Computed values

tetragonal CsRb₃Mg₄P₄ [I4mm, no. 107] by DFT (LDA) -> harmonic average of the effective mass of holes over crystal directions 0.734 m₀
rhombohedral Al₆PAs₅ [R3, no. 146] by DFT-r2SCAN -> harmonic average of the effective mass of holes over crystal directions 0.358 m₀
triclinic SeS₃ [P1, no. 1] by r2SCAN+D3(BJ) (remark: doubtful) -> harmonic average of the effective mass of holes over crystal directions 0.389 m₀
orthorhombic Rb₂RhCo₂S₄ [Fmmm, no. 69] by DFT-PBEsol (remark: doubtful) -> harmonic average of the effective mass of holes over crystal directions 3.591 m₀
tetragonal LiAl₂In₃S₄Se₄ [P4̄, no. 81] by DFT-r2SCAN -> harmonic average of the effective mass of holes over crystal directions 1.454 m₀, E_mix (ref. LiIn₅S₄Se₄ and LiAl₅S₄Se₄, both P4̄2m) -10.73 meV atom⁻¹
triclinic SrInBF₆ [P1, no. 1], sheet, 1 layer by DFT-HSE06 (remark: doubtful) -> harmonic average of the effective mass of holes over crystal directions 2.129 m₀
ZnAl2O4 [Cmcm] by DFT-PBEsol -> harmonic average of the effective mass of holes over crystal directions 1.418 m₀, G_VRH 75.73 GPa, polycrystalline Young's modulus (Hill) 203.5 GPa, maximum phonon frequency at Γ (simulation cell) 738.4 cm^-1, Poisson's ratio from the Hill-averaged bulk and shear moduli 0.343, polycrystalline longitudinal elastic wave velocity v_l 7.966 km s⁻¹; vs experimental value: ZnAl2O4 (gahnite, Fd-3m): shear modulus = 95.1 GPa (Voigt-Reuss-Hill average, Brillouin scattering); ZnAl2O4 (spinel, Fd-3m): Young's modulus = 242 GPa (ceramic, fully dense)
monoclinic PdGeS₂Se [C2/m, no. 12] by rev-vdW-DF2 -> harmonic average of the effective mass of holes over crystal directions 1.265 m₀
monoclinic B₅P₂AsSb₂ [C2, no. 5] by DFT-r2SCAN -> harmonic average of the effective mass of holes over crystal directions 0.258 m₀
rhombohedral PbAt₂ [R3̄m, no. 166], sheet, 2 layers by r2SCAN+rVV10 -> harmonic average of the effective mass of holes over crystal directions 1.101 m₀
monoclinic IrBr₃ [C2/m, no. 12] by r2SCAN+rVV10 -> harmonic average of the effective mass of holes over crystal directions 1.314 m₀
monoclinic Mg₂VBr₆ [C2/m, no. 12], sheet, 2 layers by r2SCAN+D3(BJ) (remark: doubtful: differences from other cells or methods may come from unequal k-meshes, smearings or other settings) -> harmonic average of the effective mass of holes over crystal directions 3.711 m₀
tetragonal K₃InBr₄ [I4/mmm, no. 139] by DFT (LDA) -> harmonic average of the effective mass of holes over crystal directions 0.443 m₀
monoclinic Be₂Zn₂Te₃Se [Pm, no. 6] by DFT-PBEsol -> harmonic average of the effective mass of holes over crystal directions 0.323 m₀, G_VRH 31.80 GPa, polycrystalline Young's modulus (Hill) 80.64 GPa, maximum phonon frequency at Γ (simulation cell) 492.3 cm^-1, E_mix (ref. BeZnTe₂ and BeZnSe₂, both Pmc21) 27.64 meV atom⁻¹, Poisson's ratio from the Hill-averaged bulk and shear moduli 0.268
AgZnPO4 [I-4] by PBEsol+U (remark: doubtful) -> harmonic average of the effective mass of holes over crystal directions 4.753 m₀
Cs2KRbTe2Se4 [Cm] by SCAN (remark: doubtful) -> harmonic average of the effective mass of holes over crystal directions 1.540 m₀
monoclinic Lu₄SO₇ [Cm, no. 8] by DFT-PBEsol (remark: doubtful) -> harmonic average of the effective mass of holes over crystal directions 2.356 m₀
rhombohedral Ge₅S₂Se₂Te [R3m, no. 160] by DFT (LDA) (remark: doubtful: the gap is so narrow that the bands may be inverted) -> harmonic average of the effective mass of holes over crystal directions 0.344 m₀
triclinic NaPSe₃ [P1̄, no. 2] by DFT-PBEsol (remark: doubtful) -> harmonic average of the effective mass of holes over crystal directions 0.541 m₀
rhombohedral Pb₂HfZrO₆ [R3̄, no. 148] by TASK -> harmonic average of the effective mass of holes over crystal directions 0.809 m₀, optical transition energy (median) 7.904 eV
monoclinic CdMg₅O₆ [Cm, no. 8] by DFT-r2SCAN (remark: doubtful) -> harmonic average of the effective mass of holes over crystal directions 2.453 m₀
monoclinic Pb₃S₂Br₂ [C2/m, no. 12] by DFT-PBEsol -> harmonic average of the effective mass of holes over crystal directions 0.389 m₀
orthorhombic Zn₄SSe₂Te [Amm2, no. 38] by TASK -> harmonic average of the effective mass of holes over crystal directions 0.323 m₀
monoclinic YLuSc₂InN₅ [C2, no. 5] by DFT-r2SCAN -> harmonic average of the effective mass of holes over crystal directions 0.469 m₀, E_mix (ref. Y₂Sc₂InN₅ and Lu₂Sc₂InN₅, both C2) -0.746 meV atom⁻¹
K2ScSbTe4 [P2/m] by DFT-r2SCAN (remark: doubtful) -> harmonic average of the effective mass of holes over crystal directions 0.598 m₀
trigonal Sr₃SeTe₂ [P3̄m1, no. 164] by DFT (LDA) -> harmonic average of the effective mass of holes over crystal directions 0.358 m₀
monoclinic Ba₄GeTeIBr [P2/m, no. 10] by DFT-r2SCAN (remark: doubtful: the gap is so narrow that the bands may be inverted) -> harmonic average of the effective mass of holes over crystal directions 0.505 m₀
monoclinic MgSbSe₂Br [C2/m, no. 12] by TASK -> harmonic average of the effective mass of holes over crystal directions 1.716 m₀
Li4Sr4BiSb3 [I4mm] by r2SCAN+rVV10 -> harmonic average of the effective mass of holes over crystal directions 0.278 m₀
monoclinic MgMn₂Cl₆ [C2/m, no. 12] by rVV10 (remark: not the ground state; doubtful) -> harmonic average of the effective mass of holes over crystal directions 2.851 m₀
Cd4ZnS5 [I-4] by DFT-PBEsol -> harmonic average of the effective mass of holes over crystal directions 0.288 m₀
orthorhombic BiSbS₂I₂ [Pmn2₁, no. 31], sheet, 1 layer by rev-vdW-DF2 (remark: doubtful: the k-points may have missed a band edge, or a crossing of bands) -> harmonic average of the effective mass of holes over crystal directions 0.844 m₀